Simulation summary

| compound | symmetry | system | theory | remark | result |
|---|---|---|---|---|---|
| H-terminated Si(111) (one H per surface Si atom) | - | band of the skeletal bend at N bonded to two C and Hf (mixed with the skeletal bend at Hf bonded to three N and Si; 3 modes per cell) at the reacting site after the step Si-H* + Hf(NEtMe)4 → Si-Hf(NEtMe)3* + HNEtMe, slab model with a cell area of 1.2 nm² | rev-vdW-DF2 | the product may have lower forms | intensity-weighted centroid of the harmonic frequencies 409 1/cm |
| TiB | No. 62 | - | RPBE//rev-vdW-DF2 | not checked against measurements | harmonic formation free energy at 200 °C -0.813 eV per atom; harmonic formation free energy at 300 °C -0.809 eV per atom; harmonic formation free energy at 400 °C -0.805 eV per atom |
| wurtzite GaN | P63mc | Fe on Ga's site next to Si on Ga's site, charge +1, C1 symmetry, local vibrational mode: the 7th highest of 7, in a phonon gap | r2SCAN meta-GGA | its lab check passed, but had no case like this | Δω_harm (²⁸Si→³⁰Si at defect Si) -5.5 1/cm |
| the reaction Mo(CH3C(O)CC(CH3)O)* → Mo* + CH3C(O)CC(CH3)O* on Mo(110) | - | - | optB88-vdW//rev-vdW-DF2 | this method puts whole depositions too far uphill | reaction energy with each species adsorbed separately -0.30 eV |
| GaN:Mg (layered hexagonal, planarity enforced, Mg = 12.5% of cations, compensating V_N = 4.17% of N sites) | - | fully relaxed, single Ga42Mg6N46 SQS | HSE06 on r2SCAN+rVV10 geometries | this method missed its lab check | calculated energy gap (counting any defect levels) 0.92 eV |
| Ru(0001), with a quarter layer of O in hcp hollows (2×2) | - | C atom (bonded to H, 2 C and Zr; one of 5 alike) of intact adsorbed ZrCp(NMe2)3, coverage 0.99 per nm² | r2SCAN ΔSCF on r2SCAN+rVV10 geometries | its lab check passed, but had no case like this | C 1s core-level binding energy relative to E_F (calibrated against one experimental peak) 284.61 eV |
| SiHI2* → SiHI* + I* on the Si-terminated tetragonal WSi2(112) surface | - | - | r2SCAN+rVV10//rev-vdW-DF2 | the same calculation in rev-vdW-DF2 missed its lab check; the path may rise further; only an estimate, as no saddle converged | E_TS − E_IS, with the adsorbed reactant as initial state 0.45 eV |
| interstitial N2 in low-density a-InGaZnO4 (5.24 g/cm³) | - | at the edge of a void, where it stays intact as N2 at net charge 0, one N attached to Zn at 2.26 Å and the other with no metal neighbor, electron chemical potential at the CBM, N2 gas reservoir | HISS | a learned potential made the glass; not checked against measurements; without dispersion; one site in one model | formation energy in charge state 0 0.13 eV |
| bare monoclinic HfO2(-111) | - | reaction AlMe3 → AlMe2* + Me* (dissociative adsorption), 1.31 nm² cell | r2SCAN+rVV10 | this method missed its lab check on barriers | E_act (adsorbed reactants → TS) 0.55 eV; TS energy relative to isolated reactants -1.88 eV; backward energy barrier 0.34 eV |
| the gas-phase ligand exchange SiCl(CH3)3 + Si2H6 → SiH(CH3)3 + SiH3SiH2Cl | - | - | PW6B95-D3(BJ)//ωB97X-D3(BJ) | not checked against measurements | enthalpy barrier at 298 K with respect to the free reactants on the singlet potential energy surface 173.1 kJ/mol |
| Sn-doped InGaZnO4 (R3m, 6.25% of Ga sites, 7.7×10²⁰ cm⁻³) | - | crystal with Ga and Zn in separate layers, periodic array of neutral dopants, at the undoped r2SCAN lattice, site symmetry 3m | r2SCAN meta-GGA | not checked against measurements | mean Sn nearest-neighbour bond length 2.011 Å; min. NN distance of Sn 1.999 Å; longest Sn nearest-neighbor bond length 2.039 Å; displacement of the Sn atom from its ideal lattice site 0.02 Å; average first-nearest-neighbor (1NN) distance at the host site prior to substitution 1.932 Å |
| GeH2(NCO)⁻ + H dissociation channel of isolated GeH3(NCO)⁻ | - | - | ωB97M-V//ωB97X-D3(BJ) | not checked against measurements | dissociation energy D_0 1.08 eV |
| rearranged form of amorphous SiO2 with F | - | one impact of a neutral 5 eV Cl atom, incident along the normal, aimed at a point 0.1 Å from the highest Si atom, on a line that passes 0.89 Å from F 0.8 Å above the top and 0.10 Å from Si 0.4 Å below the top, slab at 0 K, depths below the host's highest atom, negative above it | r2SCAN molecular dynamics | one trajectory, not a mean; a learned potential made the glass | ΔE_pot(t = 112.4 fs) 3.19 eV; ΔE_pot(t = 154.3 fs) 2.49 eV; ΔE_pot(t = 190.3 fs) 1.77 eV; ΔE_pot(t = 217.3 fs) 2.04 eV; ΔE_pot(t = 259.3 fs) 1.88 eV |
| pristine Si0.5Ge0.5(100) in the p(2×2) asymmetric-dimer configuration | - | recoil ejection of Si from the surface, kick 25° from the outward normal at a random open azimuth to the Si atom, which has 3 Si-Ge bonds to the surface and lies 0.88 Å below the highest atom, 1.22 nm² cell at 0 K, one trajectory after a recoil of 6.818 eV | r2SCAN molecular dynamics | - | magnetic moment from the spin density inside the Si's atomic spheres at a simulation time of 9.34 fs 0.00 μ_B; magnetic moment from the spin density inside the Si's atomic spheres at a simulation time of 18.02 fs 0.22 μ_B; magnetic moment from the spin density inside the Si's atomic spheres at a simulation time of 27.41 fs 0.07 μ_B; magnetic moment from the spin density inside the Si's atomic spheres at a simulation time of 37.96 fs 0.15 μ_B; magnetic moment from the spin density inside the Si's atomic spheres at a simulation time of 50.81 fs 0.37 μ_B; magnetic moment from the spin density inside the Si's atomic spheres at a simulation time of 69.84 fs 0.50 μ_B |
| a-InZnO (In:Zn = 1:3) | - | O atom (neighbours Zn at 1.91 Å (which has 4 O), Zn at 1.92 Å (3 O), Zn at 2.12 Å (5 O), Zn at 2.15 Å (5 O); 3.43 Å from the defect) at an O vacancy (charge +1; the missing O was bonded to 1 In and 3 Zn; nearest metals Zn at 1.9 Å, Zn at 2.0 Å, Zn at 2.4 Å, In at 2.6 Å and Zn at 3.1 Å) | HSE06 on r2SCAN geometries | a learned potential made the glass; it may ionize in a larger cell; this form is never the stable one in HSE06 | l = 0 component of the spin population in the atom's PAW augmentation sphere 0.003 electrons; on-site p spin magnetisation within the PAW radius 0.028 electrons |
| dissociation of cyclo[CH(SiI)CHCHCHCH]* into cyclo[CH(Si)CHCHCHCH]* and I* on the Si-terminated (112) surface of tetragonal MoSi2 | - | - | RPBE//rev-vdW-DF2 | not checked against measurements | reaction energy with each species adsorbed separately -0.25 eV |